First-principles data

Si(100)-(2×1):Cl with one Cl per dimer atom, reaction Si2H6 → SiH2(SiH3)* + H* (opening one of the surface's Si-Si bonds), 1.18 nm² periodic slab model; r2SCAN+rVV10; Si-Si separation at the saddle point (bond formed in the reaction) 2.60 Å; d_TS(H–Si) of the bond formed in the reaction 2.02 Å; Si–H separation at the saddle point for the bond that breaks 1.85 Å; transition-state distance of the cleaved Si-Si bond 2.91 Å; TS imaginary frequency (lower bound) 894 1/cm